Computed values

- Li2Nb4O11 [C2/m]: rev-vdW-DF2 (remark: doubtful) hole effective mass (harmonic mean over directions) 2.505 m0
- hexagonal K2PbZnAs2 [#187]: r²SCAN average volume per atom 31.5 Å³ per atom
- SiSn [Imm2]: GFN1-xTB (tight binding) average volume per atom 27.0 Å³ per atom
- hexagonal ScFe5 [#191]: PBEsol net magnetic moment μ 1.49 Bohr magnetons per atom
- Ir2Cu [I4/mcm], +2% biaxial strain in the (001) plane, other dimensions held: PBEsol density of states N(E) averaged over approximately EF ± 0.2 eV 1.373 states/eV per atom, strain energy per atom 17.97 meV atom⁻¹, mean in-plane stress (negative in compression) 10.66 GPa
- wurtzite AlP, at 3 GPa: GW (G0W0@PBE) calculated electronic band gap 2.76 eV [experimental value: AlP (zinc blende, F-43m) at ambient pressure: band gap 2.43 eV (298 K)]
- monoclinic Nb4SiCN2 [#12]: SevenNet-0 (machine-learned potential) average volume per atom 13.3 Å³ per atom
- monoclinic Hg5Se2Te3 [#8]: PBEsol formation energy from the elements -0.16 eV/atom
- TaNbO5 [Pmm2], +2% biaxial strain in the (001) plane: PBEsol hole effective mass (harmonic mean over directions) 1.893 m0
- GeSe, sheet: PBEsol calculated direct gap Eg,dir 0.888 eV
- 33R-SiC: PBEsol lattice parameter a 3.079 Å, c 83.09 Å, volumetric mass density 3.221 g/cm^3, ⟨dNN⟩ 1.885 Å [experimental value: a = 3.073, c = 82.96 Å (33R); SiC (phase not stated): density 3.21 g/cm³ (platelets)]
- orthorhombic ZrTiSi2 [#26], +2% uniaxial strain along [001]: LDA density of states N(E) averaged over approximately EF ± 0.2 eV 0.325 states/eV per atom